A neutral C vacancy in VZrCN (space group R-3m) (32-atom cell) was studied in PBEsol (remark: doubtful: the average over energy may be far from the value at the Fermi level itself, and can even change the other way), where its N(E) within ~0.4 eV of EF equals 0.467 states/eV per atom. Within EV93, Sc4Rh2AuCu (space group R-3m) is found to have a N(E) within ~0.4 eV of EF of 0.642 states/eV per atom. Within LDA, Zr2TiCo3Cu6 (space group Fmmm) is found to have a N(E) within ~0.4 eV of EF of 0.397 states/eV per atom. A neutral titanium vacancy (V_Ti) in Ti2Ru3Ga (space group P4/mmm) (supercell of 24 atoms) was studied in BEEF-vdW, where its N(E) within ~0.4 eV of EF equals 0.679 states/eV per atom. A zirconium dopant on an yttrium site (Zr_Y) in Y2Au3Ga4Al (space group C222) (1 of 6 replaced) was studied in MS1, where its N(E) within ~0.4 eV of EF equals 0.344 states/eV per atom. Within vdW-DF-cx, a neutral copper-on-gold antisite defect (Cu_Au) (11-fold site) in Au7CuAl2 (space group I4/mmm) (supercell of 30 atoms) is found to have a N(E) within ~0.4 eV of EF of 0.310 states/eV per atom. Within PBEsol, Au3InBi (space group P3m1) is found to have a N(E) within ~0.4 eV of EF of 0.358 states/eV per atom. Within HSE12s, Li substituting for Zn in B2 YbZn (space group Pm-3m) (1 in 16) (remark: doubtful) is found to have a N(E) within ~0.4 eV of EF of 0.507 states/eV per atom. Nb8RuAl3C4 (space group Imm2) was studied in HISS, where its N(E) within ~0.4 eV of EF equals 0.271 states/eV per atom. Within r2SCAN+D3(BJ)-ATM, a neutral titanium-on-vanadium antisite defect (Ti_V) (site 2 of 2) in TiTaV2O6 (space group R3) (supercell of 40 atoms) (remark: doubtful) is found to have a N(E) within ~0.4 eV of EF of 0.309 states/eV per atom, a spin polarisation of the electronic states near the Fermi level of -33.87 %, a total spin moment per cell of 14.99 μB and a maximum local spin moment of 2.144 μB. Within PBEsol, a ruthenium dopant on an iron site (Ru_Fe) in FeNi5P (space group P4/mmm) (1 of 4 replaced) is found to have a N(E) within ~0.4 eV of EF of 0.799 states/eV per atom, a spin polarisation of the electronic states near the Fermi level of -25.72 %, a total spin moment per cell of 16.1 μB and a maximum local spin moment of 3.077 μB. A cadmium dopant on a calcium site (Cd_Ca) in Ca2RhAgN (space group P4/mmm) (1 of 12 replaced) was studied in LDA, where its N(E) within ~0.4 eV of EF equals 0.384 states/eV per atom. Within HSE06, a neutral carbon self-interstitial (C_i) in TiNbGaC (space group P-6m2) (supercell of 32 atoms) is found to have a N(E) within ~0.4 eV of EF of 0.242 states/eV per atom. Pt5Sn2 (space group P4/mmm) was studied in r2SCAN, where its N(E) within ~0.4 eV of EF equals 0.251 states/eV per atom. Within HLE17, CrPt5As (space group P4/mmm) is found to have a N(E) within ~0.4 eV of EF of 0.668 states/eV per atom, a spin polarisation of the electronic states near the Fermi level of 52.75 % and a maximum local spin moment of 3.865 μB. Within HSE06, a titanium dopant on a hafnium site (Ti_Hf) (next to 3 C and 3 N) in Hf3Zr2C2N3 (space group C2/m) (1 of 9 replaced) is found to have a N(E) within ~0.4 eV of EF of 0.187 states/eV per atom. Within r2SCAN+SOC, a neutral tantalum vacancy (V_Ta) (next to 8 Ta) in TiTa3 (space group P4/mmm) (supercell of 32 atoms) is found to have a N(E) within ~0.4 eV of EF of 1.356 states/eV per atom. A neutral palladium vacancy (V_Pd) in FeCoPd2 (space group I4/mmm) (supercell of 32 atoms) was studied in PBEsol, where its N(E) within ~0.4 eV of EF equals 0.929 states/eV per atom, its spin polarisation of the electronic states near the Fermi level equals -64.90 %, its total spin moment per cell equals 43.57 μB and its maximum local spin moment equals 3.049 μB. A manganese dopant on a nickel site (Mn_Ni) in NbNi2 (space group Fd-3m) (1 of 16 replaced) was studied in r2SCAN+rVV10, where its N(E) within ~0.4 eV of EF equals 0.992 states/eV per atom, its spin polarisation of the electronic states near the Fermi level equals 8.92 %, its total spin moment per cell equals 13.1 μB and its maximum local spin moment equals 2.987 μB. An antimony dopant on a niobium site (Sb_Nb) in NbTe5 (space group Cmcm) (1 of 6 replaced) was studied in rVV10, where its N(E) within ~0.4 eV of EF equals 0.492 states/eV per atom. Ca3La6B2CSn3 (space group C2/m) was studied in PBEsol, where its N(E) within ~0.4 eV of EF equals 0.492 states/eV per atom and its energy of mixing ΔE_mix (reference states: CaLa2CSn and CaLa2BSn, both in space group P4/mmm) equals 0.080 meV atom⁻¹. Within PBEsol, Au12AgIn3 (space group Amm2) is found to have a N(E) within ~0.4 eV of EF of 0.302 states/eV per atom. Within HSE06, an arsenic dopant on a silicon site (As_Si) (next to 1 C) in Si3C (space group P-3m1) (As doping level: 16.7%) is found to have a N(E) within ~0.4 eV of EF of 0.136 states/eV per atom. HfTi4Al2C3 (space group R3m) was studied in optB86b-vdW, where its N(E) within ~0.4 eV of EF equals 0.360 states/eV per atom.